DFT results

Formula  Space group  Case  Method  Vacuum work function [eV]
Fe8Sn  I4/mmm  (001) surface, 5.3 Å film  hybrid DFT (HSE06)  4.56
Nb4SiBi2  I4/mcm  (100) surface, 10.5 Å film  GAM  4.05
MoTi3C3  Cmcm  (001) slab, film 10.7 angstroms in thickness  DFT-LDA  4.55
InAu2  I4/mcm  (101) slab, film 11.4 angstroms in thickness  DFT (PBEsol)  4.63
Fe2MnGe  -  (110) surface slab, ~8 Å thick, outermost Fe replaced by Co  AM05  4.45
MnCrV2  Fm-3m  (110) slab, film 6.1 angstroms in thickness  HISS  4.93
ZnAu2Ni  -  (110) surface slab, ca. 8 Å thick  WC  4.67
SnBa3Cl2  Immm  (010) slab, film 9.9 angstroms in thickness  DFT (r2SCAN)  2.16
CaMg3Cu3  P63/m  (0001) surface, 8.4 Å film  HSE03  3.47
Au2PdMg4  R-3m  (0001) slab, film 7.3 angstroms in thickness  SOGGA  3.42
ScRhPtIn  I-4m2  (100) surface, 12.8 Å film  mBEEF  4.11
Ta3HfSi2  Fmm2  (110) slab, film 6.6 angstroms in thickness  DFT (PBEsol)  4.02